Calculated properties

Q: What does GGA-PBE give for an iron atom occupying a platinum lattice site (Fe_Pt) in O4PtRh (Cmmm, no. 65) (1 in every 4 substituted)?
A: The D(E) averaged from about 0.4 eV below to about 0.4 eV above E_F is 0.567 states/eV per atom, the spin polarization around the Fermi energy is 4.11 %, the total spin magnetic moment of the cell is 1.304 μ_B and the highest spin magnetic moment among all atomic sites is 1.339 μ_B.